First-principles data

Q: What does RPBE//rev-vdW-DF2 give for H2 on (CH3)3CN/Mo(110) at a precoverage of 1.7 (CH3)3CN/nm² (1.75 nm² surface supercell) (remark: the same calculation in rev-vdW-DF2 missed its lab check on clean surfaces; it may split as it lands; the clean surface's cell may differ in width)?
A: The change in adsorption energy relative to the clean surface (positive = weaker binding) is 0.03 eV.

Task: estimate the optB88-vdW//rev-vdW-DF2 result for CO2 adsorbed on Ru(0001) precovered with 9.8 O per nm² (1.02 nm² cell) (remark: the same calculation in rev-vdW-DF2 missed its lab check on clean surfaces; it binds differently on the clean surface).
Answer: change in adsorption energy relative to the clean surface (positive = weaker binding) 0.17 eV